NaScGeBr$_{3}$Cl$_{3}$ (space group P1) | r²SCAN | D$_{calc}$: 3.201 g/cm³ | ⟨d$_{NN}$⟩: 2.596 Å | lattice parameter a: 6.304 Å | b-axis length: 6.781 Å | c lattice constant: 6.799 Å | ⟨d$_{NN}$⟩ (Na site, 6-fold coordination): 2.947 Å
Al5PAs3Sb (space group R3m) | r²SCAN | D$_{calc}$: 3.602 g/cm³ | ⟨d$_{NN}$⟩: 2.454 Å | lattice parameter a: 4.054 Å | c lattice constant: 49.78 Å | ⟨d$_{NN}$⟩ (Al site, 4-fold coordination): 2.487 Å
AuSbF$_{6}$ (space group R-3) | GGA-PBEsol | D$_{calc}$: 5.207 g/cm³ | ⟨d$_{NN}$⟩: 1.987 Å | lattice parameter a: 5.512 Å | c lattice constant: 15.73 Å | ⟨d$_{NN}$⟩ (Au site, 6-fold coordination): 2.449 Å
intermetallic CoNiAl$_{2}$ (space group Pmc2$_{1}$) | r²SCAN | D$_{calc}$: 6.019 g/cm³ | ⟨d$_{NN}$⟩: 2.418 Å | lattice parameter a: 4.025 Å | b-axis length: 4.928 Å | c lattice constant: 4.773 Å | ⟨d$_{NN}$⟩ (Ni site, 11-fold coordination): 2.530 Å
In2Se5S (space group P1) | r2SCAN+D3(BJ) | D$_{calc}$: 4.861 g/cm³ | ⟨d$_{NN}$⟩: 2.431 Å | lattice parameter a: 4.037 Å | b-axis length: 6.898 Å | c lattice constant: 8.908 Å | mean interatomic distance between selenium and its 2 nearest neighbouring atoms: 2.472 Å
intermetallic MgTiCu$_{2}$ (space group Fm-3m) | r²SCAN | D$_{calc}$: 5.750 g/cm³ | ⟨d$_{NN}$⟩: 2.654 Å | lattice parameter a: 6.129 Å | ⟨d$_{NN}$⟩ (Ti site, 8-fold coordination): 2.654 Å
face-centered cubic Au, +1.5% uniaxial strain along [001] | r²SCAN (remark: doubtful: the k-mesh, or the interpolation on it, may be too coarse) | D$_{calc}$: 18.65 g/cm³ | average strain perpendicular to the loading direction: -0.718 %; vs lab value: unstrained Au (Fm-3m): density = 19.3 g/cm³ (pure)
BaSr$_{2}$Pb$_{3}$SeS$_{5}$ (space group Cm) | HSE | D$_{calc}$: 5.677 g/cm³ | ⟨d$_{NN}$⟩: 2.965 Å | lattice parameter a: 7.495 Å | b-axis length: 12.98 Å | c lattice constant: 7.488 Å | conventional-cell β: 109.6 deg